Simulation summary

1. non-crystalline CaMgSi₂O₆, reaction Ca-O + H2 → Ca-H + H-O of one molecule with one Ca-O bond, at one 2.31 Å bond picked for a low transition state, with the attacked Ca bonded to 6 O, and the leaving O to 1 Si and 2 Ca at angles of 108° and 132° to the bond, before the molecule comes: r²SCAN+rVV10 (remark: a learned potential made the glass) partial charge of the attacked calcium from Bader analysis 1.66 e, q_Bader(leaving O) -1.56 e